r²SCAN with HSE06 band edges gives the Cr_C defect in 4H-SiC (Wyckoff 2a site with 4 Si neighbours, mean distance 1.89 Å, under the most favourable growth conditions, Δμ_Cr = -0.15 eV and Δμ_C = -0.27 eV relative to the elemental phases) (remark: an unsure finite-size correction; not checked against measurements) a formation energy (charge +3, Fermi level at VBM) of 3.63 eV.
r²SCAN+rVV10 with HSE06 band edges gives the Ru_Ga defect in GaSb (best-case growth conditions for incorporation, μ_Ru = -0.71 eV and μ_Ga = -0.33 eV with the elemental standard states as zero) (remark: an unsure finite-size correction; not converged with the cell's size; not checked against measurements) a formation energy (charge -1, Fermi level at VBM) of 3.25 eV.
r²SCAN with HSE06 band edges predicts that the Re_Si defect in alpha-Si₃N₄ (Wyckoff position 6c, coordinated by 4 N at an average distance of 1.74 Å, most favourable growth conditions, Δμ_Re = 0 eV and Δμ_Si = -1.6 eV relative to the elemental phases) (remark: not checked against measurements) has a formation energy (charge +2, Fermi level at VBM) of 0.90 eV, a formation energy (charge +1, Fermi level at VBM) of 1.63 eV, a formation energy (charge 0, Fermi level at VBM) of 4.25 eV, a formation energy (charge -1, Fermi level at VBM) of 7.96 eV, a formation energy (charge -2, Fermi level at VBM) of 13.62 eV and a formation energy ΔEf with the Fermi level at the center of the bandgap of 4.25 eV.
r²SCAN+rVV10 with HSE06 band edges + a hydrogenic model with r²SCAN's band mass predicts that the N_O defect in α-SnO in P4/nmm, #129 (best-case growth conditions for incorporation, μ_N = -1.03 eV and μ_O = -2.93 eV with the elemental standard states as zero) (remark: an unsure finite-size correction; not checked against measurements) has a formation energy (charge 0, Fermi level at VBM) of 1.41 eV.
r²SCAN with HSE06 band edges predicts that Ta on Li's site in ferroelectric LiNbO3 in R3c (in the growth that favours it most, with chemical potentials relative to the elements of -2.05 eV for Ta and -2.02 eV for Li) (remark: not checked against measurements) has a formation energy (charge +4, Fermi level at VBM) of -14.60 eV, a formation energy (charge +2, Fermi level at VBM) of -6.09 eV and a formation energy ΔEf with the Fermi level at the center of the bandgap of -4.54 eV.
r²SCAN with HSE06 band edges + a polaron self-interaction correction gives the Na_Hf defect in baddeleyite-type HfO₂ (best-case growth conditions for incorporation, μ_Na = -2.29 eV and μ_Hf = -9.21 eV with the elemental standard states as zero) (remark: not checked against measurements) a formation energy (charge -2, Fermi level at VBM) of 7.42 eV.
r²SCAN with HSE06 band edges + a polaron self-interaction correction predicts that the Na_Al defect in corundum (Al₂O₃) (best-case growth conditions for incorporation, μ_Na = -2.44 eV and μ_Al = -6.62 eV with the elemental standard states as zero) (remark: not checked against measurements) has a formation energy (charge -1, Fermi level at VBM) of 6.06 eV.
r²SCAN with HSE06 band edges + a hydrogenic model with r²SCAN's band mass predicts that the H_O defect in ZnO (best-case growth conditions for incorporation, μ_H = -0.71 eV and μ_O = -3.28 eV with the elemental standard states as zero) (remark: not checked against measurements) has a formation energy (charge 0, Fermi level at VBM) of 1.62 eV.
DFT-HSE06 predicts that Re on Sc's site in ScAl7N8 in Cm (an ordered alloy, with the pure elements as reservoirs) (remark: a hybrid suits this metal reservoir poorly; not checked against measurements) has a formation energy (charge 0, Fermi level at VBM) of 6.86 eV, a formation energy (charge -1, Fermi level at VBM) of 11.33 eV and a formation energy (charge -2, Fermi level at VBM) of 16.14 eV.
r²SCAN+rVV10 with HSE06 band edges gives the Pᵢ defect in 1T-HfS₂ (at the chemical-potential limit giving the lowest formation energy, Δμ(P) = 0 eV (elemental reference)) (remark: a lower state may be missing; the guest may have taken a host atom's site; not checked against measurements) a formation energy (charge +3, Fermi level at VBM) of -1.58 eV and a formation energy ΔEf with the Fermi level at the center of the bandgap of 1.20 eV.
r²SCAN+rVV10 with HSE06 band edges predicts that Ta on W's site in 2H-WSe2 in P63/mmc (in the growth that favours it most, with chemical potentials relative to the elements of -2.34 eV for Ta and -1.37 eV for W) (remark: not checked against measurements) has a formation energy (charge -1, Fermi level at VBM) of 0.36 eV and a formation energy ΔEf with the Fermi level at the center of the bandgap of -0.39 eV.
r²SCAN with HSE06 band edges gives the Ruᵢ defect in HfSiO₄ in I4₁/amd, #141 (at the chemical-potential limit giving the lowest formation energy, Δμ(Ru) = 0 eV (elemental reference)) (remark: a lower state may be missing; not checked against measurements) a formation energy (charge -4, Fermi level at VBM) of 30.16 eV and a formation energy ΔEf with the Fermi level at the center of the bandgap of 5.99 eV.
r²SCAN+rVV10 with HSE06 band edges predicts that the Bᵢ defect in Ge₄Se₃S in P1̄, #2 (ordered phase of the alloy, optimal growth conditions for incorporation, B chemical potential -0.38 eV relative to its elemental reference) (remark: a lower state may be missing; not checked against measurements) has a formation energy (charge +3, Fermi level at VBM) of 1.15 eV, a formation energy (charge +2, Fermi level at VBM) of 1.57 eV, a formation energy (charge +1, Fermi level at VBM) of 1.71 eV, a formation energy (charge 0, Fermi level at VBM) of 2.84 eV, a formation energy (charge -1, Fermi level at VBM) of 3.36 eV and a formation energy (charge -2, Fermi level at VBM) of 4.21 eV.
r²SCAN with HSE06 band edges predicts that the Siᵢ defect in ZrO₂ in P4₂/nmc, #137 (at the chemical-potential limit giving the lowest formation energy, Δμ(Si) = -0.1 eV (elemental reference)) (remark: a lower state may be missing; an unsure finite-size correction; not checked against measurements) has a formation energy (charge +4, Fermi level at VBM) of -12.35 eV and a formation energy ΔEf with the Fermi level at the center of the bandgap of -0.93 eV.
r²SCAN with HSE06 band edges predicts that the Zr_Sn defect in rutile SnO₂ in P4₂/mnm, #136 (best-case growth conditions for incorporation, μ_Zr = -5.63 eV and μ_Sn = 0 eV with the elemental standard states as zero) (remark: not checked against measurements) has a formation energy (charge 0, Fermi level at VBM) of 0.43 eV and a formation energy ΔEf with the Fermi level at the center of the bandgap of 0.43 eV.
DFT-HSE06 predicts that the Cᵢ defect in YAG (Y₃Al₅O₁₂) (using elemental reference phases for the atomic chemical potentials) (remark: a lower state may be missing; not checked against measurements) has a formation energy (charge -1, Fermi level at VBM) of 11.54 eV and a formation energy (charge -2, Fermi level at VBM) of 16.32 eV.